Calculated properties

IrBiAs in P21/c | r2SCAN, of the electrons alone, at long wavelengths | refractive index (RI): 5.424 | linear birefringence: 1.115
CsAlO2 in Fd-3m | r2SCAN meta-GGA | ε∞: 3.08 | lowest optical phonon frequency ω_opt(Γ): 71 cm⁻¹ | highest zone-centre vibrational frequency including the LO shift: 924 cm⁻¹
Sc2Cr3O12 in Ia-3d, start: r²SCAN | G0W0 from r2SCAN | G0W0-corrected r2SCAN minimum direct band gap: 4.39 eV | difference between the direct and fundamental band gaps (G0W0 from r2SCAN): 0.07 eV
ReB6 in P-6m2 | PBEsol, fully quasi-harmonic | direction-averaged CLTE (PBEsol, full QHA, T = 300 K): 4.7 10⁻⁶/K
Sr4Se3S in R-3m | at 0 K, the Pockels tensor | largest linear electro-optic coefficient at constant strain: 0.00 pm/V | highest ratio of constant-strain n³r to relative permittivity along the field: 0.00 pm/V | maximum clamped electro-optic figure of merit n³r: 0.0 pm/V
CsScO2 in R3m | GW (G0W0 from r2SCAN) | calculated Eg: 4.44 eV
Ba3HfTi2O9 in P-3m1 | a learned potential, harmonic, on a structure that the potential relaxed and DFT didn't | MLIP-predicted lowest ω_opt(Γ) (< 0 if imaginary): -134 cm⁻¹ | MLIP highest zone-center phonon frequency without the non-analytical correction: 804 cm⁻¹ | lowest phonon frequency at cell-doubling wavevectors from a machine-learning potential (negative if imaginary): -92 cm⁻¹ | MLIP minimum phonon frequency ω_min (negative if imaginary, otherwise 0): -134 cm⁻¹ | maximum phonon frequency (machine-learning potential): 806 cm⁻¹
Zr2CuSi4 in Cmcm | r2SCAN meta-GGA | atomic volume: 16.0 Å³ per atom